Calculated properties

bare α-Al2O3(0001) slab, ordered monolayer of the phosphonic acid C11H26NO3P (R-PO(OH)2 → RPO3H* + H*, R = 11-aminoundecyl, H* on a surface anion), grafting density 3.41 molecules/nm², 2 per simulation cell
functional: rev-vdW-DF2
remark: this kind of calculation missed its lab check; such tilts were far too large; protons moved, so the layer isn't quite the equation's product; includes a rearrangement of the surface
average angle between the molecular tails and the surface normal: 53.5 °

bare TiO2(110) in the rutile structure, ordered monolayer of the sulfonic acid C18H38O3S (R-SO3H → RSO3* + H*, R = octadecyl, H* on a surface anion), grafting density 5.23 molecules/nm², 2 per simulation cell
functional: rev-vdW-DF2
remark: this kind of calculation missed its lab check; sensitive to the slab's thickness; such tilts were far too large; not every molecule is bonded to the surface; protons moved, so the layer isn't quite the equation's product
average angle between the molecular tails and the surface normal: 26 °

clean rhenium (0001) surface, ordered monolayer of the phosphonic acid C12H27O3P (R-PO(OH)2 → RPO3H* + ½ H2, R = dodecyl), grafting density 4.36 molecules/nm², 2 per simulation cell
functional: rev-vdW-DF2
remark: this kind of calculation missed its lab check; such tilts were far too large
average angle between the molecular tails and the surface normal: 41.5 °

ZrO2(-111) (monoclinic, clean surface), ordered monolayer of the carboxylic acid C12H22O2 (R-COOH → RCOO* + H*, R = undec-10-enyl, H* on a surface anion), grafting density 4.51 molecules/nm², 2 per simulation cell
functional: rev-vdW-DF2
remark: this kind of calculation missed its lab check; such tilts were far too large
average angle between the molecular tails and the surface normal: 43 °

clean RuAl(110), ordered monolayer of the carboxylic acid C7H6O2 (R-COOH → RCOO* + ½ H2, R = phenyl), grafting density 3.99 molecules/nm², 2 per simulation cell
functional: rev-vdW-DF2
remark: this kind of calculation missed its lab check; r2SCAN+rVV10's magnetism here may be an artefact; such tilts were far too large
average angle between the molecular tails and the surface normal: 9 °

clean NiAl(110), ordered monolayer of the amine C12H27N (R-NH2 → RNH2*, R = dodecyl), grafting density 3.46 molecules/nm², 2 per simulation cell
functional: rev-vdW-DF2
remark: this kind of calculation missed its lab check; such tilts were far too large
average angle between the molecular tails and the surface normal: 55 °

clean RuO2(110), ordered monolayer of the phosphonic acid C12H27O3P (R-PO(OH)2 → RPO3H* + H*, R = dodecyl, H* on a surface anion), grafting density 5.1 molecules/nm², 2 per simulation cell
functional: rev-vdW-DF2
remark: this kind of calculation missed its lab check; r2SCAN+rVV10's magnetism here may be an artefact; such tilts were far too large; not every molecule is bonded to the surface; protons moved, so the layer isn't quite the equation's product; without spin, though the layer may be magnetic
average angle between the molecular tails and the surface normal: 25 °

clean tantalum (110) surface, ordered monolayer of C6H6O (R-OH → RO* + ½ H2, R = phenyl), grafting density 4.35 molecules/nm², 2 per simulation cell
functional: rev-vdW-DF2
remark: this kind of calculation missed its lab check; such tilts were far too large; a ring has leant over, and binds through its carbons
average angle between the molecular tails and the surface normal: 46.5 °

bare wurtzite ZnO(10-10), ordered monolayer of the amine C6H7N (R-NH2 → RNH2*, R = phenyl), grafting density 3.98 molecules/nm², 2 per simulation cell
functional: rev-vdW-DF2
remark: this kind of calculation missed its lab check; such tilts were far too large
average angle between the molecular tails and the surface normal: 36 °

bare hex-La2O3(0001), ordered monolayer of C6H6O (R-OH → RO* + H*, R = phenyl, H* on a surface anion), grafting density 3.74 molecules/nm², 2 per simulation cell
functional: rev-vdW-DF2
remark: this kind of calculation missed its lab check; such tilts were far too large; includes a rearrangement of the surface
average angle between the molecular tails and the surface normal: 30.5 °

clean aluminum (111) surface, ordered monolayer of the sulfonic acid C6H6O3S (R-SO3H → RSO3* + ½ H2, R = phenyl), grafting density 4.15 molecules/nm², 2 per simulation cell
functional: rev-vdW-DF2
remark: this kind of calculation missed its lab check; such tilts were far too large
average angle between the molecular tails and the surface normal: 22.5 °

clean rhodium (111) surface, ordered monolayer of the sulfonic acid C18H38O3S (R-SO3H → RSO3* + ½ H2, R = octadecyl), grafting density 4.6 molecules/nm², 2 per simulation cell
functional: rev-vdW-DF2
remark: this kind of calculation missed its lab check; such tilts were far too large
average angle between the molecular tails and the surface normal: 39.5 °

clean molybdenum (110) surface, ordered monolayer of the thiol C6HF5S (R-SH → RS* + ½ H2, R = pentafluorophenyl), grafting density 3.58 molecules/nm², 2 per simulation cell
functional: rev-vdW-DF2
remark: this kind of calculation missed its lab check; such tilts were far too large
average angle between the molecular tails and the surface normal: 21 °

bare SnO2(110) in the rutile structure, ordered monolayer of the carboxylic acid C8H8O2 (R-COOH → RCOO* + H*, R = benzyl, H* on a surface anion), grafting density 4.66 molecules/nm², 2 per simulation cell
functional: rev-vdW-DF2
remark: this kind of calculation missed its lab check; sensitive to the slab's thickness; such tilts were far too large; not every molecule is bonded to the surface; protons moved, so the layer isn't quite the equation's product
average angle between the molecular tails and the surface normal: 45 °

adsorbate-free β-phase Ga2O3(010), ordered monolayer of the carboxylic acid C11H5F17O2 (R-COOH → RCOO* + H*, R = 1H,1H,2H,2H-perfluorodecyl, H* on a surface anion), grafting density 2.91 molecules/nm², 2 per simulation cell
functional: rev-vdW-DF2
remark: this kind of calculation missed its lab check; such tilts were far too large
average angle between the molecular tails and the surface normal: 44 °

clean TiN(100), ordered monolayer of the carboxylic acid C7HF5O2 (R-COOH → RCOO* + ½ H2, R = pentafluorophenyl), grafting density 3.74 molecules/nm², 2 per simulation cell
functional: rev-vdW-DF2
remark: this kind of calculation missed its lab check; such tilts were far too large
average angle between the molecular tails and the surface normal: 14 °

bare WC(0001), ending in W, ordered monolayer of the carboxylic acid C9H18O2 (R-COOH → RCOO* + ½ H2, R = octyl), grafting density 3.9 molecules/nm², 2 per simulation cell
functional: rev-vdW-DF2
remark: this kind of calculation missed its lab check; such tilts were far too large; a carboxylate has bent over, and binds through its carbon too
average angle between the molecular tails and the surface normal: 44.5 °

clean copper (100) surface, ordered monolayer of the thiol C11H22S (R-SH → RS* + ½ H2, R = undec-10-enyl), grafting density 5.26 molecules/nm², 2 per simulation cell
functional: rev-vdW-DF2
remark: this kind of calculation missed its lab check; without the metal adatoms that real thiolates bind; such tilts were far too large
average angle between the molecular tails and the surface normal: 28.5 °

clean nickel (111) surface, ordered monolayer of the carboxylic acid C12H24O2 (R-COOH → RCOO* + ½ H2, R = undecyl), grafting density 5.5 molecules/nm², 2 per simulation cell
functional: rev-vdW-DF2
remark: this kind of calculation missed its lab check; such tilts were far too large
average angle between the molecular tails and the surface normal: 23 °

clean MgO(100), ordered monolayer of the sulfonic acid C4H10O3S (R-SO3H → RSO3* + H*, R = butyl, H* on a surface anion), grafting density 4.55 molecules/nm², 2 per simulation cell
functional: rev-vdW-DF2
remark: this kind of calculation missed its lab check; such tilts were far too large
average angle between the molecular tails and the surface normal: 38.5 °

(111)-oriented silicon passivated with one hydrogen atom on each topmost atom, ordered monolayer of the alkene C13H27N (Si-H* + R-CH=CH2 → Si-CH2CH2R*, R = 11-aminoundecyl), grafting density 3.91 molecules/nm², 2 per simulation cell
functional: rev-vdW-DF2
remark: this kind of calculation missed its lab check; such tilts were far too large
average angle between the molecular tails and the surface normal: 50 °